Sb on Cd's site in zinc-blende CdTe (F-43m) was studied in DD-RSH-CAM (remark: a lower state may be missing), where its PL band width W(300 K) for hole capture by the 0 state equals 0.42 eV.
Within HSE06 hybrid DFT, interstitial Co in HfZrO4 (P-1) (an ordered alloy) (remark: a lower state may be missing; this method missed its lab check on levels) is found to have a PL band width W(300 K) for hole capture by the +1 state of 0.75 eV.